Computed values

Calculations on AlGa₃PAs₃ (space group Pmm2) with r²SCAN+D4 yield a min. optical phonon freq. at Γ (imag. as negative) of 76.77 1/cm, a one-third of the trace of the high-frequency dielectric tensor of 9.996 and a n_avg (long-wavelength limit, mean over directions) of 3.162.
With PET-OMAD-S (machine-learned potential), we obtain for AgBa₂ (space group I4/mmm) a min. optical phonon freq. at Γ (imag. as negative) of 47.81 1/cm.
Calculations on Hf₂Si (space group I4/mcm) with HSE06 yield a min. optical phonon freq. at Γ (imag. as negative) of 101.2 1/cm.
With HSE06, we obtain for AlWO₄ (space group C2/m) ([100], [010] shear strain component = +3%) a min. optical phonon freq. at Γ (imag. as negative) of 159.8 1/cm.
Calculations on chalcopyrite CuBSe₂ (uniaxially strained by -4.5% along [001]) with r²SCAN yield a min. optical phonon freq. at Γ (imag. as negative) of 70.61 1/cm, a Tr(κ_L)/3 at 300 K of 5.402 W m⁻¹ K⁻¹, a lattice thermal conductivity perpendicular to the c axis at 300 K of 5.165 W m⁻¹ K⁻¹, a lattice thermal conductivity κ_L along c at 300 K of 5.875 W m⁻¹ K⁻¹ and a lattice thermal conductivity (κ_xx + κ_yy + κ_zz)/3 at 300 K with one isotope per element of 5.631 W m⁻¹ K⁻¹.
Calculations on AlCoSi (space group P2₁/m) (at 3 gigapascals) with HSE06 yield a min. optical phonon freq. at Γ (imag. as negative) of 188.6 1/cm.
Calculations on GaSb-I ([001], [110] shear strain component = +3.6%) with PET-MAD-S 1.6 (machine-learned potential) yield a min. optical phonon freq. at Γ (imag. as negative) of 218.3 1/cm.
With r²SCAN+D3(BJ), we obtain for Cu₂SbAsS₈ (space group C2) (lattice parameters set to Cu₂SbPS₈ values) a min. optical phonon freq. at Γ (imag. as negative) of 50.30 1/cm.
With r²SCAN+D4, we obtain for zinc-blende AlAs (+2% (111) biaxial strain) a min. optical phonon freq. at Γ (imag. as negative) of 345.8 1/cm, a one-third of the trace of the high-frequency dielectric tensor of 8.321, a n_avg (long-wavelength limit, mean over directions) of 2.885 and an optical anisotropy Δn (n_e − n_o) of -0.043. In the lab, unstrained AlAs (sphalerite, F-43m) shows an electronic permittivity of 8.16 (extrapolated to high frequency). In the lab, unstrained AlAs (zincblende, F-43m) shows a refractive index of 3.178 (298 K, at band-gap photon energy).
Calculations on Al₃GaAs₃Sb (space group Cm) (-0.5% (100) biaxial strain) with SevenNet-l3i5 (machine-learned potential) yield a min. optical phonon freq. at Γ (imag. as negative) of 60.73 1/cm.
Calculations on Ga2AlAs3 (space group P3m1) with HSE06 yield a min. optical phonon freq. at Γ (imag. as negative) of 40.75 1/cm.
With r²SCAN+D3(BJ), we obtain for Hf2SnS3Se3 (space group P3m1) a min. optical phonon freq. at Γ (imag. as negative) of 18.21 1/cm.